Calculated properties

When CsCoUS3 in Cmcm is calculated with r2SCAN+rVV10, the site-resolved magnetic moment (Co) is 1.91 Bohr magnetons and the site-resolved magnetic moment (U) is -1.96 Bohr magnetons.